Calculations on titanium phosphate dihydrogen phosphate (P21/c, #14) with r2SCAN+rVV10 yield a band gap pressure coefficient of 45.0 meV/GPa, a calculated volume deformation potential of the band gap a_V of -1.81 eV, a calculated change in the smallest direct energy gap per unit volumetric strain of -2.18 eV and a hydrostatic bulk modulus of 40.1 GPa.
Calculations on C26H39Cl2N2O4Y (C2, #5) with r2SCAN+rVV10 yield a band gap pressure coefficient of -62.2 meV/GPa, a calculated volume deformation potential of the band gap a_V of 0.73 eV, a calculated change in the smallest direct energy gap per unit volumetric strain of 0.53 eV and a hydrostatic bulk modulus of 11.8 GPa.
Calculations on SrFe(PO4)F2 (P21/c, #14) with r2SCAN+U yield a band gap pressure coefficient of 9.5 meV/GPa, a calculated volume deformation potential of the band gap a_V of -0.86 eV, a calculated change in the smallest direct energy gap per unit volumetric strain of -0.86 eV, a logarithmic volume derivative of the magnetic moment of 0.03 and a hydrostatic bulk modulus of 90.6 GPa.
Calculations on K2SbCl5 (P21/c, #14) with r2SCAN+rVV10 yield a band gap pressure coefficient of -13.2 meV/GPa, a calculated volume deformation potential of the band gap a_V of 0.24 eV, a calculated change in the smallest direct energy gap per unit volumetric strain of 0.19 eV and a hydrostatic bulk modulus of 18.0 GPa.
With r2SCAN+U, we obtain for Ca2FeAsO6 (P4mm, #99) a band gap pressure coefficient of 30.0 meV/GPa, a calculated volume deformation potential of the band gap a_V of -2.43 eV, a calculated change in the smallest direct energy gap per unit volumetric strain of -2.52 eV, a logarithmic volume derivative of the magnetic moment of 0.14 and a hydrostatic bulk modulus of 80.8 GPa.
With r2SCAN+rVV10, we obtain for C18H33N3O5 (P1, #1) a band gap pressure coefficient of 76.9 meV/GPa, a calculated volume deformation potential of the band gap a_V of -0.85 eV, a calculated change in the smallest direct energy gap per unit volumetric strain of -0.73 eV and a hydrostatic bulk modulus of 11.1 GPa.
Calculations on C2H4N8O2Rb2 (P21/c, #14) with r2SCAN+rVV10 yield a band gap pressure coefficient of -86.7 meV/GPa, a calculated volume deformation potential of the band gap a_V of 2.08 eV, a calculated change in the smallest direct energy gap per unit volumetric strain of -0.44 eV and a hydrostatic bulk modulus of 24.0 GPa.
With r²SCAN, we obtain for RbY(TeO3)2 (Pnma, #62) a band gap pressure coefficient of -153 meV/GPa, a calculated volume deformation potential of the band gap a_V of 3.14 eV, a calculated change in the smallest direct energy gap per unit volumetric strain of 3.14 eV and a hydrostatic bulk modulus of 20.6 GPa.
With r2SCAN+U, we obtain for CuMgMn3O8 (Cm, #8) a band gap pressure coefficient of 3.2 meV/GPa, a calculated volume deformation potential of the band gap a_V of -0.42 eV, a calculated change in the smallest direct energy gap per unit volumetric strain of -0.77 eV, a logarithmic volume derivative of the magnetic moment of 0.51 and a hydrostatic bulk modulus of 133 GPa.
Calculations on chromic anhydride (Ama2, #40) with r2SCAN+rVV10 yield a band gap pressure coefficient of -101 meV/GPa, a calculated volume deformation potential of the band gap a_V of 1.97 eV, a calculated change in the smallest direct energy gap per unit volumetric strain of 1.98 eV and a hydrostatic bulk modulus of 19.5 GPa.
Calculations on La3Ag3Sb4 (I-43d, #220) with r2SCAN+rVV10 yield a band gap pressure coefficient of -4.2 meV/GPa, a calculated volume deformation potential of the band gap a_V of 0.30 eV, a calculated change in the smallest direct energy gap per unit volumetric strain of -1.05 eV and a hydrostatic bulk modulus of 71.8 GPa.
Calculations on K6Na14MgTl18 (Pm-3, #200) with r²SCAN yield a band gap pressure coefficient of 0.5 meV/GPa, a calculated volume deformation potential of the band gap a_V of -0.01 eV and a hydrostatic bulk modulus of 18.9 GPa.
With r2SCAN+rVV10, we obtain for RbGa3S5 (P21/c) a band gap pressure coefficient of 49.3 meV/GPa, a calculated volume deformation potential of the band gap a_V of -1.02 eV, a calculated change in the smallest direct energy gap per unit volumetric strain of -1.02 eV and a hydrostatic bulk modulus of 20.6 GPa.
With r²SCAN, we obtain for Cs2Mg(H2P2O7)2·2H2O (P-1, #2) a band gap pressure coefficient of 155 meV/GPa, a calculated volume deformation potential of the band gap a_V of -3.58 eV, a calculated change in the smallest direct energy gap per unit volumetric strain of -3.25 eV and a hydrostatic bulk modulus of 23.1 GPa.
With r²SCAN, we obtain for InAlP2 (P-4m2) a band gap pressure coefficient of -21.6 meV/GPa, a calculated volume deformation potential of the band gap a_V of 1.71 eV and a hydrostatic bulk modulus of 79.1 GPa.
With r2SCAN+rVV10, we obtain for potassium tetraselenoantimonate (R3c, #161) a band gap pressure coefficient of -56.4 meV/GPa, a calculated volume deformation potential of the band gap a_V of 0.97 eV, a calculated change in the smallest direct energy gap per unit volumetric strain of 0.97 eV and a hydrostatic bulk modulus of 17.2 GPa.